Calculated properties

- Ba4SbAsO (I4mm, tetragonal), (110) facet: r2SCAN+rVV10 (remark: may be polar) specific surface energy 0.99 J/m^2
- Tl2PbBi (P4/mmm), (100) surface: r2SCAN meta-GGA specific surface energy 0.31 J/m^2
- Mg4Ag3Sn (Im-3m, cubic), (211) facet: r2SCAN meta-GGA specific surface energy 0.79 J/m^2
- dicobalt germanide (Co2Ge) (Pnma, orthorhombic), (100) facet: RPBE specific surface energy 1.38 J/m^2
- S2O5F2 (P-42_1c, tetragonal), (001) facet: r2SCAN+rVV10 specific surface energy 0.13 J/m^2
- SrZn2Sb2 (P-3m1), (10-13) surface: r2SCAN meta-GGA specific surface energy 0.47 J/m^2
- Sc6Ru7Al16 (Fm-3m, cubic), (311) facet: r2SCAN+rVV10 specific surface energy 2.10 J/m^2
- Sc3Se2S2 (C2/m, monoclinic), (101) facet: DFT (PBEsol) specific surface energy 0.60 J/m^2
- Pd2AgAl (Fm-3m, cubic), (110) facet: r2SCAN meta-GGA specific surface energy 1.26 J/m^2
- MnCo3 (Fm-3m, cubic), (331) facet: r2SCAN meta-GGA specific surface energy 2.44 J/m^2
- A15 niobium metal, (221) facet: r2SCAN meta-GGA specific surface energy 2.30 J/m^2 [lab value: Nb (Im-3m): mean surface energy = 2.1 J/m² (high temperature, printed temperature unit doubtful)]
- Sc3GaN (Pm-3m, cubic), (110) facet: r2SCAN meta-GGA specific surface energy 1.82 J/m^2
- La3Pd4P4 (Immm, orthorhombic), (114) facet: r2SCAN meta-GGA specific surface energy 1.04 J/m^2
- lithium metavanadate (LiVO3) (P2_1/c, monoclinic), (011) facet: r2SCAN+rVV10 specific surface energy 0.53 J/m^2
- YZr4Ru5 (P4/mmm, tetragonal), (105) facet: r2SCAN meta-GGA specific surface energy 2.22 J/m^2
- Ag16Zn8ZrSi7Se32 (I-4), (001) surface: r2SCAN meta-GGA specific surface energy 0.40 J/m^2